Simulation summary

[DFT-r2SCAN] Ag7In (#69): bulk modulus B0 = 99 GPa